We ran r²SCAN+rVV10 on Ba2O in Ibam and found that its ΔE_f is -1.88 eV/atom.
When AsNi3Sn in Pnma is calculated with DFT (r2SCAN), the ΔE_f is -0.22 eV/atom.
When Hg in P6/mmm (no spin) is calculated with DFT (r2SCAN), the ΔE_f is -0.01 eV/atom.
We ran DFT (r2SCAN) on CoFe3Sc4 in P4/nmm and found that its ΔE_f is 0.00 eV/atom.
We ran hybrid DFT (HSE06) on NiO3Sn in R-3 and found that its ΔE_f is -1.56 eV/atom.
When Fe3Mn3Ni2Zr4 in P63/mmc is calculated with DFT (r2SCAN), the ΔE_f is -0.20 eV/atom.
When CsIrAs2Se6 in C2/m is calculated with rev-vdW-DF2, the ΔE_f is -0.20 eV/atom.
When LiCuO2 in P-4m2 is calculated with r²SCAN+U, the ΔE_f is -1.21 eV/atom.
Experiment gives Ca3O8P2 (phase not stated) a formation enthalpy of -4120.8 kJ/mol (single crystal, 298 K). When Ca3O8P2 in P21/c is calculated with DFT (r2SCAN), the ΔE_f is -3.12 eV/atom.
In experiments on GeS2 (phase not stated), the formation enthalpy is -125.4 kJ/mol, or -0.4332 eV/atom (298 K). When GeS2 in P-4c2 is calculated with r²SCAN+D4, the ΔE_f is -0.35 eV/atom.
Experimentally, O3SiSr (hexagonal) has a formation enthalpy of -1646 kJ/mol. We ran DFT (r2SCAN) on delta′-O3SiSr and found that its ΔE_f is -3.25 eV/atom.
We ran r²SCAN+rVV10 on Al2AsInMgSe4 in P1 and found that its ΔE_f is -0.93 eV/atom.